Relaxed structures from a DFT study of the reaction F* + H* → HF(g) (recombinative desorption) at two bonded surface atoms (Ge-F and Sn-H) on otherwise H-covered Ge(110)

They can include metastable forms and reference structures, such as a clean host or a free molecule. Learned potentials proposed many of the starting structures, and made any amorphous part.

A slab (FGe59H23Sn), relaxed in r2SCAN+rVV10 with the first 24 atoms held:
84
Lattice="12.0007 0 0 0 11.3144 0 0 0 22.5" pbc="T T F"
H 0 0.889 6
H 4 0.889 6
H 8.001 0.889 6
H 2 3.354 6
H 6 3.354 6
H 10.001 3.354 6
H 0 6.546 6
H 4 6.546 6
H 8.001 6.546 6
H 2 9.011 6
H 6 9.011 6
H 10.001 9.011 6
Ge 0 0 7.257
Ge 4 0 7.257
Ge 8.001 0 7.257
Ge 2 4.243 7.257
Ge 6 4.243 7.257
Ge 10.001 4.243 7.257
Ge 0 5.657 7.257
Ge 4 5.657 7.257
Ge 8.001 5.657 7.257
Ge 2 9.9 7.257
Ge 6 9.9 7.257
Ge 10.001 9.9 7.257
Ge 0.001 1.417 9.235
Ge 3.998 1.416 9.237
Ge 8.001 1.421 9.231
Ge 2 2.831 9.242
Ge 5.998 2.827 9.235
Ge 10.002 2.829 9.235
Ge 0.002 7.069 9.242
Ge 3.999 7.073 9.234
Ge 8 7.071 9.234
Ge 1.999 8.485 9.238
Ge 6.002 8.483 9.235
Ge 10 8.481 9.233
Ge 8.001 0.01 11.219
Ge 1.999 4.237 11.247
Ge 6.002 4.242 11.228
Ge 10 4.242 11.228
Ge 0 5.655 11.24
Ge 4 5.653 11.224
Ge 8 5.659 11.227
Ge 1.998 9.897 11.232
Ge 6.007 9.905 11.22
Ge 9.994 9.903 11.216
Ge 4.003 11.31 11.224
Ge 11.996 11.31 11.22
Ge 4.007 1.394 13.224
Ge 8.005 1.416 13.217
Ge 11.994 1.398 13.216
Ge 2.002 2.794 13.227
Ge 5.999 2.824 13.218
Ge 10.005 2.83 13.22
Ge 4.011 7.099 13.195
Ge 7.999 7.079 13.213
Ge 11.987 7.084 13.225
Ge 1.994 8.489 13.233
Ge 6.011 8.506 13.218
Ge 9.993 8.502 13.211
Ge 6.05 4.252 15.195
Ge 9.969 4.264 15.189
Ge 4.105 5.687 15.177
Ge 8.005 5.659 15.188
Ge 2.002 9.909 15.211
Ge 6.009 9.909 15.208
Ge 9.995 9.921 15.191
Ge 0.001 11.292 15.194
Ge 4.006 11.286 15.203
Ge 7.998 11.306 15.19
Ge 11.874 5.743 15.253
Sn 1.966 4.236 15.422
H 4.006 0.884 16.444
H 8.007 0.896 16.437
H 11.993 0.889 16.436
H 9.976 3.376 16.448
H 8.008 6.545 16.445
H 6.029 9.006 16.449
H 9.986 9.018 16.438
H 6.025 3.368 16.455
H 11.743 6.686 16.461
F 4.263 6.825 16.527
H 1.995 9.005 16.456
H 1.979 3.225 16.813

A slab (Ge59H22Sn), relaxed in r2SCAN+rVV10 with the first 24 atoms held:
82
Lattice="12.0007 0 0 0 11.3144 0 0 0 22.5" pbc="T T F"
H 0 0.889 6
H 4 0.889 6
H 8.001 0.889 6
H 2 3.354 6
H 6 3.354 6
H 10.001 3.354 6
H 0 6.546 6
H 4 6.546 6
H 8.001 6.546 6
H 2 9.011 6
H 6 9.011 6
H 10.001 9.011 6
Ge 0 0 7.257
Ge 4 0 7.257
Ge 8.001 0 7.257
Ge 2 4.243 7.257
Ge 6 4.243 7.257
Ge 10.001 4.243 7.257
Ge 0 5.657 7.257
Ge 4 5.657 7.257
Ge 8.001 5.657 7.257
Ge 2 9.9 7.257
Ge 6 9.9 7.257
Ge 10.001 9.9 7.257
Ge 4.005 1.415 9.234
Ge 7.99 1.416 9.238
Ge 11.998 1.415 9.235
Ge 1.999 2.819 9.228
Ge 5.998 2.836 9.238
Ge 9.997 2.826 9.238
Ge 0.002 7.076 9.234
Ge 4.001 7.072 9.248
Ge 8.003 7.072 9.235
Ge 2.004 8.485 9.237
Ge 6.004 8.481 9.235
Ge 10 8.488 9.237
Ge 0.01 0.002 11.228
Ge 7.987 0.013 11.24
Ge 6.001 4.246 11.232
Ge 9.998 4.25 11.223
Ge 2.008 4.251 11.211
Ge 0 5.662 11.229
Ge 7.998 5.666 11.23
Ge 2.011 9.898 11.229
Ge 5.998 9.875 11.237
Ge 9.993 9.924 11.215
Ge 4.015 11.305 11.218
Ge 4.005 5.666 11.261
Ge 0 1.418 13.222
Ge 4.043 1.402 13.204
Ge 7.994 1.441 13.231
Ge 2.033 2.787 13.201
Ge 10.012 2.838 13.214
Ge 6.002 2.874 13.249
Ge 8 7.069 13.232
Ge 11.973 7.125 13.189
Ge 2.01 8.484 13.224
Ge 5.978 8.458 13.243
Ge 9.968 8.522 13.204
Ge 3.962 6.995 13.334
Sn 2.281 4.652 15.022
Ge 7.994 0.001 15.193
Ge 5.968 4.337 15.209
Ge 10.021 4.265 15.181
Ge 8.023 5.624 15.19
Ge 11.936 5.745 15.208
Ge 1.999 9.92 15.192
Ge 6.003 9.913 15.202
Ge 9.993 9.932 15.19
Ge 0.001 11.304 15.192
Ge 4.004 11.299 15.184
Ge 4.306 6.11 15.738
H 0.006 0.903 16.435
H 3.994 0.91 16.419
H 6.081 3.39 16.426
H 10.055 3.38 16.44
H 8.057 6.54 16.43
H 11.848 6.703 16.411
H 2 9.03 16.449
H 9.993 9.026 16.435
H 7.985 0.884 16.454
H 6.016 9.043 16.471

A slab (Ge59H22Sn), relaxed in r2SCAN+rVV10 with the first 24 atoms held:
82
Lattice="12.0007 0 0 0 11.3144 0 0 0 22.5" pbc="T T F"
H 0 0.889 6
H 4 0.889 6
H 8.001 0.889 6
H 2 3.354 6
H 6 3.354 6
H 10.001 3.354 6
H 0 6.546 6
H 4 6.546 6
H 8.001 6.546 6
H 2 9.011 6
H 6 9.011 6
H 10.001 9.011 6
Ge 0 0 7.257
Ge 4 0 7.257
Ge 8.001 0 7.257
Ge 2 4.243 7.257
Ge 6 4.243 7.257
Ge 10.001 4.243 7.257
Ge 0 5.657 7.257
Ge 4 5.657 7.257
Ge 8.001 5.657 7.257
Ge 2 9.9 7.257
Ge 6 9.9 7.257
Ge 10.001 9.9 7.257
Ge 3.995 1.415 9.235
Ge 8 1.411 9.237
Ge 11.999 1.416 9.239
Ge 1.997 2.829 9.247
Ge 5.998 2.821 9.227
Ge 9.999 2.826 9.237
Ge 0.002 7.063 9.243
Ge 4.001 7.084 9.226
Ge 8.007 7.075 9.236
Ge 1.993 8.486 9.236
Ge 6.005 8.484 9.233
Ge 10.012 8.488 9.241
Ge 0.009 0.028 11.248
Ge 6.002 4.236 11.216
Ge 10.002 4.235 11.23
Ge 3.995 5.644 11.201
Ge -0.001 5.653 11.241
Ge 8.003 5.652 11.22
Ge 1.986 9.896 11.231
Ge 5.988 9.892 11.227
Ge 10.009 9.903 11.238
Ge 3.989 11.306 11.219
Ge 7.999 11.3 11.222
Ge 1.999 4.235 11.26
Ge 4.001 1.402 13.211
Ge 8.031 1.394 13.212
Ge 6.017 2.782 13.176
Ge 10.006 2.839 13.237
Ge 3.967 7.073 13.216
Ge 7.99 7.069 13.207
Ge 1.961 8.477 13.221
Ge 5.993 8.47 13.22
Ge 10.001 8.477 13.223
Ge 0.037 1.462 13.252
Ge 2.073 2.904 13.323
Ge 11.98 7.036 13.252
Ge 3.796 5.324 14.898
Ge 5.947 4.247 15.131
Ge 9.945 4.288 15.194
Ge 7.937 5.639 15.168
Ge 1.998 9.912 15.189
Ge 6 9.903 15.187
Ge 10.004 9.913 15.189
Ge 0.002 11.305 15.198
Ge 4.004 11.288 15.184
Ge 8 11.288 15.188
Ge 11.959 5.65 15.259
Sn 1.862 3.89 15.926
H 4.008 0.871 16.436
H 7.988 0.875 16.438
H 5.91 3.343 16.379
H 9.916 3.37 16.433
H 7.9 6.523 16.428
H 11.716 6.649 16.415
H 2.005 9.005 16.436
H 5.999 8.999 16.436
H 10.012 9.028 16.45
H 11.995 0.858 16.471
